First-principles data

rev-vdW-DF2//r²SCAN+rVV10 gives trimethylindium adsorbed on a full inhibitor layer of butanethiol (bound by BuSH + OH* → C4H9S* + H2O; 3.3 per nm²), less one molecule per cell, on a-HfO$_2$ slab with 6.7 surface OH per nm² (1.19 nm² cell) (remark: not checked against measurements; one patch of a glass that a learned potential made) an adsorption energy for molecular (undissociated) adsorption, negative if favorable of -0.86 eV.
optB88-vdW//r²SCAN+rVV10 gives tricarbonyl(trimethylenemethane)ruthenium adsorbed on a full inhibitor layer of diethyl sulfide (bound by Et2S → C2H5S* + C2H5*; 2.2 per nm²), less one molecule per cell, on bare TiN(100) (1.78 nm² cell) (remark: not checked against measurements) an adsorption energy for molecular (undissociated) adsorption, negative if favorable of -1.16 eV.